[r²SCAN] PdZr4N2 [Cmcm]: states at the Fermi level per eV per atom of its element (Zr 4d) = 0.74, states at the Fermi level per eV per atom of its element (Pd 4d) = 0.37, states at the Fermi level per eV per atom of its element (N 2p) = 0.10